First-principles data

silver atom replacing indium in a free-standing InSe monolayer was studied in r2SCAN+rVV10 + SOC (remark: such values missed their lab check), where its acceptor ionization energy (0/-1) equals 1.33 eV, its (0/-1) acceptor level below the conduction band equals 0.72 eV, its ε(0/-1) − E_vac equals -4.91 eV, its (-1/-2) double acceptor level above the valence band equals 2.06 eV, its (-1/-2) double acceptor level below the conduction band equals -0.01 eV and its ε(-1/-2) − E_vac equals -4.18 eV. The complex formed by C at the O position and a F interstitial in alpha-quartz silica in P3221, #154 (ground-state configuration in each charge state) was studied in DD-r2SCAN (remark: not checked against measurements), where its acceptor ionization energy (0/-1) equals 7.49 eV, its pressure dependence of the (0/-1) level above E_V, d(E_T − E_V)/dP equals 9 meV/GPa and its pressure coefficient of the (0/-1) transition level relative to the conduction band, as depth below the CBM equals 120 meV/GPa. Si on O's site in HfZrO4 in P21 (an ordered alloy, on the 2a site with 2 Zr + 1 Hf + 1 O neighbours at a mean 2.21 Å) was studied in G0W0@r2SCAN + r2SCAN relaxation energies (remark: the host's gap may be too narrow; not converged with the cell's size; not checked against measurements), where its (0/-2) transition level above the valence band equals 4.68 eV. Within DD-RSH-CAM, B at the O position in bromellite (beryllium oxide) (remark: the host's gap may be too wide) is found to have an acceptor ionization energy (0/-1) of 6.84 eV, a (0/-1) acceptor level below the conduction band of 4.83 eV, a (-1/-2) double acceptor level above the valence band of 7.99 eV, a (-1/-2) double acceptor level below the conduction band of 3.69 eV, a (-2/-3) triple acceptor level above the valence band of 8.72 eV and a (-2/-3) triple acceptor level below the conduction band of 2.96 eV. Within r2SCAN+rVV10 + SOC, Sn on S's site in free-standing monolayer 2H-MoS2 (remark: such values missed their lab check) is found to have a (+2/+1) double donor level above the valence band of -0.74 eV, a (+2/+1) double donor level below the conduction band of 2.46 eV, an ε(+2/+1) − E_vac of -6.86 eV, a (+1/0) donor level above the valence band of 0.13 eV, a donor ionization energy (+1/0) of 1.60 eV and an ε(+1/0) − E_vac of -5.99 eV. Within r²SCAN, N at the O position in zirconium silicate in I41/amd, #141 (ground-state configuration in each charge state) (remark: not checked against measurements) is found to have an acceptor ionization energy (0/-1) of 1.69 eV, a pressure dependence of the (0/-1) level above E_V, d(E_T − E_V)/dP of 5 meV/GPa and a pressure coefficient of the (0/-1) transition level relative to the conduction band, as depth below the CBM of 23 meV/GPa. A F interstitial in tetragonal lead titanate was studied in DD-RSH-CAM (remark: a lower state may be missing; not converged with the cell's size; a charge may not be stable; the guest may have taken a host atom's site; this method missed its lab check), where its (+3/+2) triple donor level above the valence band equals 0.03 eV and its (+3/+2) triple donor level below the conduction band equals 3.85 eV. A Co interstitial in magnesium oxide in Fm-3m, #225 was studied in G0W0@r2SCAN + r2SCAN relaxation energies (remark: a lower state may be missing; less sure for a partly filled d or f shell; the host's gap may be too narrow; not converged with the cell's size; not checked against measurements), where its acceptor ionization energy (0/-1) equals 7.29 eV. The In vacancy in CuAu-I ordered In0.5Ga0.5As (ordered alloy, lowest-energy configuration for each charge state) was studied in HSE06 (remark: not checked against measurements), where its acceptor ionization energy (0/-1) equals 0.09 eV, its pressure dependence of the (0/-1) level above E_V, d(E_T − E_V)/dP equals -58 meV/GPa and its pressure coefficient of the (0/-1) transition level relative to the conduction band, as depth below the CBM equals 162 meV/GPa. Ta at the Ga position in ordered Ga0.125Al0.875N in Cm, #8 (ordered alloy) was studied in r2SCAN with HSE06 band edges (remark: spin-orbit coupling matters here, and is left out; less sure for a partly filled d or f shell; the host's gap may be too narrow), where its (+2/+1) double donor level above the valence band equals 3.40 eV, its (+2/+1) double donor level below the conduction band equals 1.83 eV, its (+1/0) donor level above the valence band equals 4.08 eV, its donor ionization energy (+1/0) equals 1.15 eV, its acceptor ionization energy (0/-1) equals 5.09 eV and its (0/-1) acceptor level below the conduction band equals 0.14 eV. Within DD-RSH-CAM, C at the Ce position in ceria (CeO2) in Fm-3m, #225 (remark: r2SCAN misplaces the host's 4f levels; a charge may not be stable; the carriers may be the host's own) is found to have a (0/-2) transition level above the valence band of 4.93 eV and a (0/-2) transition level below the conduction band of 0.20 eV. Within r2SCAN with HSE06 band edges, S at the O position in zircon-type hafnium silicate (remark: an unsure finite-size correction; the host's gap may be too narrow) is found to have a (+4/+2) transition level above the valence band of 1.25 eV and a (+4/+2) transition level below the conduction band of 6.00 eV. Within dielectric-dependent range-separated hybrid r2SCAN, a vacancy of Se in free-standing monolayer PdSe2 (pentagonal) (remark: a charge is only barely stable; such values missed their lab check) is found to have a (-1/-2) double acceptor level above the valence band of 2.74 eV, a (-1/-2) double acceptor level below the conduction band of 0.06 eV and an ε(-1/-2) − E_vac of -3.56 eV. Experiment gives Ge (Fd-3m) a defect level above the valence band of 0.47 eV (for Fe, acceptor, second ionization level (E2)) and a defect level below the conduction band of 0.27 eV (for Fe, second acceptor level of double acceptor). Within HSE06, Fe on Ge's site in diamond-cubic Ge in Fd-3m (remark: an unsure finite-size correction; spin-orbit coupling matters here, and is left out; may be too deep; less sure for a partly filled d or f shell; a charge may not be stable; this method missed its lab check) is found to have a (-1/-2) double acceptor level above the valence band of 0.66 eV and a (-1/-2) double acceptor level below the conduction band of 0.10 eV. an interstitial atom of Ni sitting inside the free-standing GaSe monolayer was studied in rev-vdW-DF2 (remark: such values missed their lab check), where its (+1/0) donor level above the valence band equals 0.31 eV, its donor ionization energy (+1/0) equals 1.56 eV and its ε(+1/0) − E_vac equals -5.71 eV. A N interstitial in YAG (YAG) was studied in r2SCAN with HSE06 band edges (remark: a lower state may be missing; an unsure finite-size correction; the host's gap may be too narrow), where its (+3/+2) triple donor level above the valence band equals 1.33 eV and its (+3/+2) triple donor level below the conduction band equals 4.92 eV.